Calculated properties

ScCl3 + Al(CH3)3 → Sc(CH3)Cl2 + Al(CH3)2Cl (gas-phase ligand exchange); collision-limit rate theory on CCSD(T)//ωB97X-D3(BJ) (remark: not checked against measurements; no saddle was found, and the real rate may be far lower; the pair may be trapped as a complex); log10 of an upper limit on the rate constant (cm³ molecule⁻¹ s⁻¹) at 100 °C in the high-pressure limit -14.5; log10 of an upper limit on the rate constant (cm³ molecule⁻¹ s⁻¹) at 200 °C in the high-pressure limit -13.1; log10 of an upper limit on the rate constant (cm³ molecule⁻¹ s⁻¹) at 300 °C in the high-pressure limit -12.2; log10 of an upper limit on the rate constant (cm³ molecule⁻¹ s⁻¹) at 400 °C in the high-pressure limit -11.5